Relaxed structures from a DFT study of Se on P's site at the In core of the 30° Shockley partial in InP (F-43m)

They can include metastable forms and reference structures, such as a clean host or a free molecule. Learned potentials proposed many of the starting structures, and made any amorphous part.

The defect in the dipole's cell (In288P287Se), relaxed in r2SCAN:
576
Lattice="22.3452 -20.4671 0.9988 21.172 20.4671 -0.9253 0 0 16.707" pbc="T T T"
P 13.005 9.789 -0.407
In 27.547 7.22 -0.253
P 27.513 9.775 -0.255
In 15.434 10.626 -0.278
In 29.907 10.644 -0.338
P 15.467 13.192 -0.251
P 17.895 6.387 -0.229
P 25.142 6.373 -0.195
In 20.314 7.225 -0.193
P 20.285 9.781 -0.208
In 22.699 10.627 -0.203
P 22.7 13.184 -0.163
In 17.893 14.039 -0.175
In 25.106 14.034 -0.197
In 25.215 3.819 -0.134
P 17.963 16.601 -0.081
P 25.132 16.589 -0.113
In 20.392 17.467 -0.057
In 15.858 0.441 0.034
In 22.937 0.414 0.023
P 13.521 -0.48 0.141
In 27.991 -2.98 0.236
In 13.548 -3.034 0.294
P 30.525 -7.229 0.391
P 32.97 -3.745 0.372
In 11.176 -6.566 0.486
In 32.944 -6.33 0.485
P 11.226 -4.051 0.496
P 8.738 -7.283 0.622
In 6.349 -3.006 0.741
In 35.403 -2.937 0.849
P 6.394 -0.443 0.875
In 4.062 0.47 0.995
P 42.968 -0.442 1.1
In 40.584 0.43 1.178
P 4.407 3.004 1.246
P 35.6 -0.398 1.289
In 6.861 3.833 1.307
P 6.922 6.39 1.42
In 35.916 3.917 1.548
P 9.975 -0.638 1.637
P 35.969 6.459 1.567
In 9.361 7.205 1.617
P 11.892 2.922 1.718
P 33.518 3.141 1.699
In 31.143 7.292 1.709
P 31.13 9.835 1.734
In 11.794 10.669 1.663
In 14.303 3.824 1.844
P 14.244 6.382 1.762
P 28.762 6.388 1.83
In 16.669 7.226 1.849
P 16.654 9.786 1.82
In 26.312 10.626 1.84
In 28.82 3.83 1.894
P 21.525 6.376 1.903
In 23.935 7.222 1.894
P 23.905 9.778 1.883
In 19.074 10.63 1.878
P 19.093 13.191 1.917
P 26.306 13.181 1.876
In 21.509 14.042 1.935
P 31.262 -0.451 1.981
P 19.184 2.975 1.953
P 26.425 2.97 1.958
In 21.596 3.821 1.968
P 21.567 16.601 2.028
In 23.98 17.468 2.001
P 24.173 -0.441 2.108
In 12.245 0.411 2.144
In 19.346 0.426 2.133
In 26.571 0.416 2.072
P 16.947 -0.427 2.184
P 19.533 -17.479 2.302
In 21.943 -16.614 2.253
P 22.008 -14.057 2.337
In 24.425 -13.208 2.342
In 21.995 -6.39 2.339
P 21.927 -3.836 2.262
In 17.101 -2.979 2.299
In 24.339 -2.992 2.269
In 33.493 0.681 2.346
In 17.204 -13.18 2.404
P 17.203 -10.63 2.429
P 24.445 -10.649 2.372
In 19.612 -9.788 2.377
In 26.866 -9.807 2.416
P 19.583 -7.234 2.358
P 26.855 -7.247 2.384
In 14.752 -6.402 2.449
P 14.708 -3.847 2.409
P 29.228 -3.838 2.355
In 31.644 -2.95 2.396
In 29.275 -6.397 2.459
In 9.963 -3.102 2.48
P 31.726 -10.685 2.56
In 12.374 -9.816 2.569
P 12.357 -7.267 2.611
P 34.162 -7.22 2.598
In 7.534 -6.436 2.719
In 36.595 -6.404 2.824
P 7.56 -3.885 2.779
In 7.827 0.429 2.806
P 36.659 -3.84 2.91
In 39.106 -3.008 3.015
P 2.976 -0.439 3.102
P 39.365 -0.456 3.235
In 0.591 0.437 3.164
In 36.977 0.381 3.362
P 8.135 2.929 3.378
P 37.099 2.964 3.579
In 10.593 3.724 3.747
P 10.584 6.309 3.727
In 34.77 7.282 3.674
In 32.372 3.995 3.818
P 32.343 6.521 3.802
In 13.001 7.211 3.833
P 13.006 9.786 3.77
In 29.924 10.659 3.835
P 17.888 6.373 3.949
In 27.554 7.238 3.92
P 27.524 9.793 3.92
In 15.431 10.632 3.898
P 15.457 13.198 3.922
P 15.527 2.97 3.97
P 30.033 2.97 3.967
In 17.953 3.816 4.026
In 25.215 3.823 4.039
P 25.152 6.379 3.979
In 20.307 7.221 3.985
P 20.287 9.78 3.967
In 22.701 10.631 3.974
P 22.716 13.191 4.012
In 17.882 14.039 4.006
In 25.126 14.05 3.979
In 30.114 0.391 4.108
P 22.815 2.97 4.064
P 17.946 16.599 4.107
P 25.192 16.612 4.061
In 20.368 17.463 4.124
P 27.729 -0.452 4.197
P 20.582 -0.437 4.207
In 15.659 0.425 4.235
In 22.975 0.419 4.189
P 23.132 -17.473 4.338
In 25.554 -16.61 4.342
In 20.718 -2.988 4.345
In 18.32 -16.621 4.4
P 25.629 -14.054 4.435
In 20.799 -13.204 4.431
P 23.206 -7.242 4.435
In 18.378 -6.391 4.45
P 18.317 -3.839 4.38
P 25.56 -3.846 4.376
In 27.977 -2.994 4.418
P 13.221 -0.436 4.369
P 18.39 -14.061 4.476
In 28.055 -13.209 4.5
P 20.812 -10.646 4.463
P 28.09 -10.646 4.516
In 16.002 -9.793 4.529
In 23.228 -9.799 4.456
P 15.975 -7.244 4.52
In 25.625 -6.402 4.461
P 32.987 -3.731 4.538
In 13.476 -2.985 4.476
P 13.601 -10.646 4.627
In 30.518 -9.798 4.628
P 30.53 -7.223 4.566
In 11.113 -6.357 4.673
In 32.948 -6.318 4.656
P 11.058 -3.767 4.691
P 8.733 -7.257 4.799
In 6.436 -2.999 4.909
In 35.451 -2.978 5.01
P 6.739 -0.44 4.999
In 4.297 0.428 5.137
In 33.587 0.659 5.142
P 42.882 -0.444 5.291
In 40.497 0.431 5.369
P 4.445 2.983 5.413
P 35.829 -0.476 5.48
In 6.885 3.817 5.463
P 6.933 6.379 5.583
In 35.95 3.904 5.682
P 35.978 6.449 5.745
In 9.365 7.205 5.784
In 11.793 10.669 5.836
P 11.841 2.885 5.925
P 33.565 3.107 5.871
P 14.23 6.359 5.943
In 31.136 7.301 5.908
P 31.127 9.842 5.917
In 14.273 3.793 6.033
In 28.81 3.834 6.033
P 28.756 6.392 6.003
In 16.657 7.212 6.024
P 16.651 9.775 5.991
In 26.31 10.62 6.017
P 19.191 2.975 6.127
P 26.417 2.97 6.132
In 21.601 3.821 6.144
P 21.527 6.375 6.078
In 23.937 7.22 6.067
P 23.903 9.776 6.059
In 19.072 10.623 6.052
P 19.097 13.184 6.086
P 26.299 13.174 6.059
In 21.512 14.041 6.105
P 31.466 -0.381 6.182
P 21.577 16.601 6.19
In 23.987 17.477 6.158
P 16.968 -0.436 6.281
P 24.149 -0.445 6.302
In 19.361 0.425 6.268
In 26.537 0.417 6.272
In 21.925 -16.612 6.43
P 21.923 -3.839 6.448
In 24.334 -2.995 6.45
P 19.513 -17.479 6.476
P 22.001 -14.055 6.513
In 24.417 -13.198 6.519
P 24.445 -10.641 6.547
P 19.581 -7.235 6.543
In 21.992 -6.393 6.52
P 14.709 -3.856 6.536
P 29.255 -3.816 6.527
In 17.1 -2.987 6.455
In 17.208 -13.183 6.576
P 17.204 -10.632 6.613
In 19.612 -9.789 6.557
In 26.868 -9.798 6.595
P 26.864 -7.236 6.56
In 14.757 -6.409 6.606
In 29.287 -6.38 6.633
In 31.673 -2.907 6.559
In 12.1 0.401 6.564
P 31.727 -10.686 6.733
In 12.372 -9.818 6.707
P 12.359 -7.272 6.701
P 34.159 -7.22 6.772
In 7.527 -6.451 6.908
In 9.927 -3.099 6.919
In 36.594 -6.412 7.008
P 7.528 -3.905 7
P 36.652 -3.851 7.111
In 39.091 -2.997 7.2
P 3.007 -0.428 7.19
In 7.682 0.448 7.232
In 0.615 0.438 7.275
P 39.314 -0.443 7.46
In 36.93 0.462 7.576
P 8.09 2.966 7.58
P 9.931 -0.629 7.745
P 37.102 3.012 7.763
In 34.759 7.288 7.842
In 10.562 3.743 7.941
P 10.574 6.323 7.905
P 13.005 9.788 7.944
In 32.359 3.906 7.958
P 32.353 6.457 7.968
In 12.996 7.213 8.008
In 29.907 10.644 8.016
P 15.556 2.975 8.142
P 29.997 3.003 8.133
P 17.895 6.387 8.124
In 27.547 7.219 8.101
P 20.285 9.781 8.145
P 27.513 9.774 8.099
In 15.435 10.62 8.073
P 15.472 13.184 8.091
In 30.173 0.457 8.21
P 22.812 2.967 8.244
In 17.968 3.835 8.197
In 25.216 3.819 8.219
P 25.142 6.373 8.159
In 20.313 7.225 8.161
In 22.698 10.627 8.151
P 22.7 13.184 8.191
In 17.896 14.035 8.177
In 25.106 14.035 8.156
P 25.131 16.59 8.241
P 27.785 -0.435 8.345
P 17.971 16.596 8.268
In 20.397 17.466 8.295
P 20.534 -0.433 8.393
In 15.858 0.442 8.388
In 22.937 0.414 8.376
P 23.138 -17.474 8.501
In 25.563 -16.613 8.499
In 20.7 -2.984 8.523
P 13.521 -0.48 8.494
In 18.334 -16.612 8.581
P 25.632 -14.057 8.599
In 20.803 -13.201 8.61
P 20.818 -10.645 8.64
In 23.232 -9.797 8.635
P 23.214 -7.24 8.611
In 18.362 -6.388 8.628
In 25.631 -6.396 8.635
P 18.294 -3.832 8.559
P 25.572 -3.839 8.55
In 13.548 -3.034 8.648
In 27.988 -2.981 8.583
P 18.394 -14.055 8.654
In 28.062 -13.222 8.667
P 28.09 -10.656 8.689
In 15.985 -9.791 8.705
P 15.955 -7.236 8.701
P 30.525 -7.229 8.741
P 32.968 -3.745 8.712
P 13.574 -10.625 8.802
In 30.516 -9.805 8.802
In 11.176 -6.565 8.841
In 32.944 -6.33 8.831
P 11.226 -4.051 8.851
P 8.737 -7.283 8.977
In 6.348 -3.005 9.094
In 35.407 -2.954 9.175
P 6.394 -0.443 9.229
In 4.061 0.47 9.349
P 42.972 -0.442 9.454
In 40.586 0.426 9.51
P 35.615 -0.409 9.605
P 4.407 3.004 9.6
In 6.861 3.832 9.66
P 6.921 6.39 9.774
In 35.924 3.902 9.864
P 35.97 6.446 9.914
P 9.975 -0.638 9.991
In 9.361 7.204 9.97
In 11.794 10.664 10.015
P 11.892 2.922 10.071
P 33.523 3.132 10.053
P 14.244 6.382 10.115
In 31.143 7.288 10.06
P 31.13 9.832 10.088
In 14.302 3.824 10.197
In 28.823 3.828 10.245
P 28.762 6.386 10.184
In 16.669 7.225 10.203
In 23.934 7.223 10.247
P 16.654 9.785 10.174
P 23.904 9.779 10.236
In 19.075 10.628 10.232
In 26.311 10.626 10.194
P 26.305 13.182 10.23
P 31.268 -0.446 10.337
P 19.184 2.975 10.306
P 26.427 2.97 10.312
In 21.595 3.821 10.321
P 21.524 6.376 10.256
P 19.094 13.189 10.271
In 21.509 14.042 10.289
In 26.57 0.417 10.422
P 21.569 16.601 10.382
In 23.981 17.468 10.355
P 16.946 -0.427 10.538
P 24.173 -0.442 10.462
In 12.245 0.411 10.498
In 19.345 0.426 10.486
P 19.532 -17.483 10.65
In 21.942 -16.615 10.603
P 21.927 -3.837 10.615
In 24.338 -2.993 10.622
In 33.518 0.659 10.637
P 22.006 -14.059 10.689
In 17.203 -13.185 10.749
In 24.424 -13.209 10.694
P 24.444 -10.65 10.725
In 19.611 -9.79 10.729
P 19.583 -7.236 10.711
P 26.853 -7.248 10.736
In 21.994 -6.391 10.692
P 29.225 -3.839 10.706
In 17.101 -2.98 10.652
In 31.637 -2.951 10.726
P 17.202 -10.635 10.78
In 26.865 -9.808 10.769
In 14.752 -6.403 10.802
In 29.274 -6.399 10.808
P 14.708 -3.848 10.762
In 9.963 -3.101 10.834
P 31.725 -10.686 10.913
In 12.374 -9.816 10.923
P 34.161 -7.222 10.948
P 12.357 -7.268 10.965
In 7.533 -6.435 11.072
P 7.56 -3.885 11.132
In 36.602 -6.429 11.166
P 36.677 -3.856 11.234
In 7.827 0.43 11.159
In 39.125 -3.021 11.366
P 2.976 -0.439 11.457
In 0.591 0.438 11.517
P 39.393 -0.468 11.593
In 37.046 0.431 11.56
P 8.134 2.93 11.732
P 37.099 2.974 11.925
In 34.773 7.275 12.021
In 10.593 3.724 12.101
P 10.584 6.309 12.08
P 13.005 9.786 12.124
In 32.374 3.995 12.169
P 32.345 6.517 12.155
In 13.001 7.21 12.186
In 29.923 10.659 12.187
P 15.526 2.97 12.323
P 30.036 2.967 12.322
P 17.888 6.374 12.303
P 25.15 6.379 12.332
In 20.306 7.22 12.339
In 27.553 7.238 12.272
P 20.287 9.779 12.322
P 27.524 9.793 12.273
In 15.431 10.63 12.253
In 22.701 10.631 12.328
P 15.456 13.198 12.278
In 25.126 14.05 12.333
P 22.814 2.97 12.417
In 17.952 3.816 12.38
In 25.214 3.824 12.391
P 22.716 13.191 12.366
In 17.884 14.033 12.361
P 25.192 16.612 12.415
In 22.973 0.419 12.541
In 30.103 0.387 12.462
P 17.949 16.596 12.465
In 20.373 17.464 12.479
P 27.724 -0.455 12.551
P 20.581 -0.438 12.56
In 15.659 0.425 12.589
P 23.131 -17.472 12.69
In 18.332 -16.617 12.746
In 25.554 -16.611 12.695
P 18.317 -3.84 12.733
P 25.56 -3.847 12.73
In 20.718 -2.989 12.699
P 13.22 -0.436 12.722
P 18.389 -14.059 12.826
P 25.628 -14.054 12.787
In 20.8 -13.205 12.783
P 20.812 -10.647 12.816
In 23.227 -9.799 12.81
P 23.206 -7.243 12.788
In 18.377 -6.393 12.803
In 25.625 -6.403 12.814
In 13.476 -2.985 12.829
In 27.977 -2.997 12.772
In 28.055 -13.211 12.854
P 28.088 -10.648 12.869
In 16.002 -9.795 12.88
P 15.975 -7.246 12.873
P 30.522 -7.228 12.919
P 32.953 -3.746 12.891
P 13.602 -10.653 12.978
In 30.516 -9.804 12.981
In 11.113 -6.357 13.026
In 32.94 -6.342 13.009
P 11.058 -3.767 13.044
P 8.732 -7.256 13.152
In 35.429 -3.16 13.338
In 6.436 -2.999 13.263
P 6.739 -0.44 13.353
In 33.512 0.693 13.434
In 4.297 0.429 13.491
P 42.881 -0.442 13.646
In 40.504 0.451 13.726
Se 35.905 -0.5 13.845
P 4.445 2.983 13.766
In 6.886 3.816 13.817
P 6.933 6.379 13.937
In 35.946 3.904 14.033
P 35.979 6.446 14.096
In 9.365 7.204 14.138
P 33.565 3.109 14.236
In 11.793 10.666 14.191
P 11.841 2.886 14.278
P 14.23 6.359 14.297
In 31.134 7.303 14.259
P 16.65 9.777 14.348
P 31.127 9.843 14.268
In 14.273 3.793 14.387
In 28.808 3.835 14.386
P 21.527 6.375 14.431
P 28.755 6.392 14.355
In 16.657 7.214 14.378
In 23.937 7.22 14.421
P 23.903 9.776 14.413
In 19.072 10.622 14.408
In 26.31 10.62 14.371
P 19.096 13.184 14.443
P 26.299 13.174 14.413
P 31.462 -0.391 14.545
P 19.19 2.975 14.48
P 26.416 2.971 14.485
In 21.601 3.82 14.497
In 21.512 14.041 14.459
P 21.576 16.601 14.546
In 23.988 17.477 14.512
P 16.967 -0.437 14.634
In 19.361 0.425 14.621
In 26.532 0.418 14.628
P 24.146 -0.446 14.655
P 19.514 -17.465 14.832
In 21.932 -16.608 14.784
P 21.923 -3.839 14.802
In 17.1 -2.988 14.808
In 24.334 -2.995 14.805
P 22.001 -14.052 14.867
In 17.21 -13.182 14.929
In 24.418 -13.196 14.873
P 24.445 -10.639 14.901
In 19.612 -9.789 14.91
In 26.869 -9.797 14.949
P 19.58 -7.235 14.896
P 26.863 -7.236 14.914
In 21.992 -6.393 14.874
P 14.709 -3.857 14.889
P 29.253 -3.817 14.883
In 31.672 -2.918 14.938
In 12.101 0.401 14.918
P 17.203 -10.632 14.966
In 14.757 -6.41 14.959
In 29.286 -6.382 14.991
P 31.727 -10.686 15.087
In 12.373 -9.821 15.058
P 12.359 -7.274 15.053
P 34.157 -7.221 15.129
In 7.527 -6.451 15.261
In 9.927 -3.099 15.272
In 36.594 -6.421 15.37
P 7.528 -3.905 15.354
P 36.642 -3.847 15.478
P 3.006 -0.427 15.544
In 39.089 -3.003 15.554
In 0.615 0.44 15.631
In 7.683 0.448 15.586
P 39.322 -0.444 15.812
P 8.09 2.966 15.934
P 9.932 -0.629 16.099
In 37.006 0.538 16.118
P 37.106 3.069 16.133
In 34.759 7.288 16.198
In 10.562 3.744 16.295
In 32.351 3.916 16.324
P 10.575 6.324 16.259
P 32.351 6.464 16.319
In 12.996 7.214 16.363
P 15.556 2.975 16.496
P 29.993 3.004 16.485
In 30.168 0.46 16.575
P 22.811 2.967 16.597
In 17.968 3.834 16.551
P 20.534 -0.433 16.746
P 27.781 -0.435 16.697
P 23.139 -17.472 16.856
In 18.353 -16.59 16.944
In 25.564 -16.612 16.853
P 18.294 -3.832 16.912
P 25.574 -3.837 16.905
In 20.7 -2.984 16.876
P 25.632 -14.056 16.953
P 18.399 -14.039 17.011
In 20.809 -13.193 16.965
In 28.062 -13.222 17.02
P 28.09 -10.656 17.043
P 20.821 -10.639 16.994
In 23.235 -9.793 16.989
P 23.215 -7.237 16.965
In 18.363 -6.387 16.982
In 25.633 -6.394 16.991
In 15.985 -9.79 17.059
P 15.955 -7.236 17.054
P 13.575 -10.625 17.154
In 30.516 -9.805 17.157
